DFT results

When an ordered alloy with B substituting for 1 of 8 In atoms in InP (space group F-43m, cubic) (In7BP8 (F-43m), uncharged cell, pure shear stress on (111) along [11-2], other stresses zero) is calculated with r2SCAN, the strain energy (at 1.4% shear strain) is 0.4 meV/atom, the strain energy (at 3.5% shear strain) is 2.6 meV/atom, the strain energy (at 7% shear strain) is 10.0 meV/atom, the strain energy (at 10.5% shear strain) is 21.5 meV/atom, the strain energy (at 14% shear strain) is 36.5 meV/atom and the strain energy (at 17.5% shear strain) is 54.4 meV/atom.
We ran r2SCAN on cubic Al2MgO4 (space group Fd-3m, cubic) (spinel, shear system (111)[-1-12], other stress components relaxed) and found that its strain energy (at 21% shear strain) is 113.0 meV/atom.
When cubic AsB (space group F-43m, cubic) ((001)[110] shear loading, all other σij = 0) is calculated with r2SCAN, the strain energy (at 1.4% shear strain) is 1.3 meV/atom, the strain energy (at 3.5% shear strain) is 8.2 meV/atom, the strain energy (at 7% shear strain) is 32.5 meV/atom, the strain energy (at 10.5% shear strain) is 72.4 meV/atom, the strain energy (at 14% shear strain) is 126.7 meV/atom and the strain energy (at 17.5% shear strain) is 193.6 meV/atom.
We ran r2SCAN on cubic AsIn (space group F-43m, cubic) ((111)[1-10] shear loading, all other σij = 0) and found that its strain energy (at 1.4% shear strain) is 0.4 meV/atom, its strain energy (at 3.5% shear strain) is 2.4 meV/atom, its strain energy (at 7% shear strain) is 9.7 meV/atom, its strain energy (at 10.5% shear strain) is 21.6 meV/atom, its strain energy (at 14% shear strain) is 37.8 meV/atom and its strain energy (at 17.5% shear strain) is 57.6 meV/atom.
When orthorhombic Al3Ni (space group Pnma, orthorhombic) (cementite structure with lattice parameters c < a < b, shear on the (110) plane in the [001] direction, remaining stresses relaxed to zero) is calculated with r2SCAN, the strain energy (at 13.1% shear strain) is 56.3 meV/atom.
When hexagonal MoP (space group P-6m2, hexagonal) (WC-type phase, under pure shear stress on (0001) along [2-1-10]) is calculated with r2SCAN (remark: past the first instability in r2SCAN), the strain energy (at 24.5% shear strain) is 379.6 meV/atom, the strain energy (at 28% shear strain) is 467.4 meV/atom and the strain energy (at 31.5% shear strain) is 554.0 meV/atom.
When orthorhombic Si2Zr (space group Cmcm, orthorhombic) (C49-type, c < a < b, uniaxial tensile stress along [001], other stress components zero) is calculated with r2SCAN (remark: past the first instability in r2SCAN), the strain energy (at 10% tensile strain) is 108.2 meV/atom, the strain energy (at 12.5% tensile strain) is 156.3 meV/atom, the strain energy (at 15% tensile strain) is 209.7 meV/atom, the strain energy (at 17.5% tensile strain) is 268.2 meV/atom, the strain energy (at 20% tensile strain) is 331.0 meV/atom and the strain energy (at 22.5% tensile strain) is 396.5 meV/atom.